Computed values

| Crystal | Space group | Functional | Result |
|---|---|---|---|
| TiZn6 | R-3m | r2SCAN | 11 component of the elastic stiffness tensor in Voigt notation 187 GPa; 12 component of the elastic stiffness tensor in Voigt notation 58.2 GPa; 13 component of the elastic stiffness tensor in Voigt notation 48.2 GPa; 33 component of the elastic stiffness tensor in Voigt notation 168 GPa; 44 component of the elastic stiffness tensor in Voigt notation 26.3 GPa; 14 component of the elastic stiffness tensor in Voigt notation -8.0 GPa |
| Y2ScPtAu2In3 | Amm2 | r2SCAN | 11 component of the elastic stiffness tensor in Voigt notation 108 GPa; 12 component of the elastic stiffness tensor in Voigt notation 88.4 GPa; 13 component of the elastic stiffness tensor in Voigt notation 89.3 GPa; 22 component of the elastic stiffness tensor in Voigt notation 164 GPa; 23 component of the elastic stiffness tensor in Voigt notation 66.5 GPa; 33 component of the elastic stiffness tensor in Voigt notation 171 GPa |
| Na2Fe(SO4)F3 | P21/m | r2SCAN+U | 46 component of the elastic stiffness tensor in Voigt notation -6.2 GPa |
| Sr7Pd4O15 | Pc | r2SCAN | 44 component of the elastic stiffness tensor in Voigt notation 42.3 GPa; 55 component of the elastic stiffness tensor in Voigt notation 51.9 GPa; 66 component of the elastic stiffness tensor in Voigt notation 53.5 GPa; 15 component of the elastic stiffness tensor in Voigt notation -13.4 GPa; 25 component of the elastic stiffness tensor in Voigt notation 2.9 GPa; 35 component of the elastic stiffness tensor in Voigt notation -21.8 GPa |
| Sc3Ni4P4 | Immm | r2SCAN | 44 component of the elastic stiffness tensor in Voigt notation 105 GPa; 55 component of the elastic stiffness tensor in Voigt notation 97.6 GPa; 66 component of the elastic stiffness tensor in Voigt notation 113 GPa |
| CuGaF6 | R-3 | r2SCAN | 15 component of the elastic stiffness tensor in Voigt notation 1.6 GPa |
| Hf5CoRu4 | P4/mmm | r2SCAN | 11 component of the elastic stiffness tensor in Voigt notation 377 GPa; 12 component of the elastic stiffness tensor in Voigt notation 104 GPa; 13 component of the elastic stiffness tensor in Voigt notation 115 GPa; 33 component of the elastic stiffness tensor in Voigt notation 328 GPa; 44 component of the elastic stiffness tensor in Voigt notation 86.3 GPa; 66 component of the elastic stiffness tensor in Voigt notation 84.3 GPa |
| C11H13NO | P21 | r2SCAN+rVV10 | 46 component of the elastic stiffness tensor in Voigt notation -2.4 GPa |
| (VO)3(AsO4)2·2H2O | P-1 | r2SCAN+U | 44 component of the elastic stiffness tensor in Voigt notation 43.0 GPa; 55 component of the elastic stiffness tensor in Voigt notation 44.8 GPa; 66 component of the elastic stiffness tensor in Voigt notation 56.0 GPa; 14 component of the elastic stiffness tensor in Voigt notation -2.8 GPa; 15 component of the elastic stiffness tensor in Voigt notation 3.7 GPa; 16 component of the elastic stiffness tensor in Voigt notation 3.3 GPa |
| UAm6O12 | R-3 | r2SCAN | 11 component of the elastic stiffness tensor in Voigt notation 234 GPa; 12 component of the elastic stiffness tensor in Voigt notation 120 GPa; 13 component of the elastic stiffness tensor in Voigt notation 95.5 GPa; 33 component of the elastic stiffness tensor in Voigt notation 240 GPa; 44 component of the elastic stiffness tensor in Voigt notation 58.6 GPa; 14 component of the elastic stiffness tensor in Voigt notation -4.5 GPa |
| Sc2SbSe | Pnma | r2SCAN | 11 component of the elastic stiffness tensor in Voigt notation 134 GPa; 12 component of the elastic stiffness tensor in Voigt notation 46.9 GPa; 13 component of the elastic stiffness tensor in Voigt notation 58.4 GPa; 22 component of the elastic stiffness tensor in Voigt notation 116 GPa; 23 component of the elastic stiffness tensor in Voigt notation 48.7 GPa; 33 component of the elastic stiffness tensor in Voigt notation 132 GPa |
| BiScCr2O6 | R3 | r2SCAN+U | 11 component of the elastic stiffness tensor in Voigt notation 319 GPa; 12 component of the elastic stiffness tensor in Voigt notation 154 GPa; 13 component of the elastic stiffness tensor in Voigt notation 113 GPa; 33 component of the elastic stiffness tensor in Voigt notation 211 GPa; 44 component of the elastic stiffness tensor in Voigt notation 97.7 GPa; 14 component of the elastic stiffness tensor in Voigt notation -11.5 GPa |
| HoNiGa4 | Cmcm | r2SCAN | 11 component of the elastic stiffness tensor in Voigt notation 175 GPa; 12 component of the elastic stiffness tensor in Voigt notation 50.3 GPa; 13 component of the elastic stiffness tensor in Voigt notation 83.5 GPa; 22 component of the elastic stiffness tensor in Voigt notation 195 GPa; 23 component of the elastic stiffness tensor in Voigt notation 59.6 GPa; 33 component of the elastic stiffness tensor in Voigt notation 151 GPa |
| Dy3Zn11 | Immm | r2SCAN | 44 component of the elastic stiffness tensor in Voigt notation 57.2 GPa; 55 component of the elastic stiffness tensor in Voigt notation 39.9 GPa; 66 component of the elastic stiffness tensor in Voigt notation 58.4 GPa |
| La3RhPd2In3 | P-62m | r2SCAN | 11 component of the elastic stiffness tensor in Voigt notation 107 GPa; 12 component of the elastic stiffness tensor in Voigt notation 59.6 GPa; 13 component of the elastic stiffness tensor in Voigt notation 78.1 GPa; 33 component of the elastic stiffness tensor in Voigt notation 99.8 GPa; 44 component of the elastic stiffness tensor in Voigt notation 36.4 GPa |
| Y3Co2Sn4 | C2/m | r2SCAN | 11 component of the elastic stiffness tensor in Voigt notation 116 GPa; 12 component of the elastic stiffness tensor in Voigt notation 68.1 GPa; 13 component of the elastic stiffness tensor in Voigt notation 31.0 GPa; 22 component of the elastic stiffness tensor in Voigt notation 151 GPa; 23 component of the elastic stiffness tensor in Voigt notation 35.0 GPa; 33 component of the elastic stiffness tensor in Voigt notation 161 GPa |